r2SCAN ΔSCF run on 4H-carborundum, complex formed by a C vacancy defect and Cl at the C position, 4H polytype, charge +3, on the C site with 4 Si at 1.89 Å and the C site with 4 Si at 1.88 to 1.90 Å, atom: Cl with 4 Si at 2.24 to 2.61 Å, part of the defect (remark: such values missed their lab check, which had only other elements) finished: Cl 2p binding energy minus that of chlorine substituting for carbon in charge state +3 = -0.36 eV, initial-state Cl 2p binding-energy shift with respect to the Cl_C defect with charge +3 = -0.37 eV, final-state screening term in ΔEB(Cl 2p) relative to Cl_C(q = +3) = 0.01 eV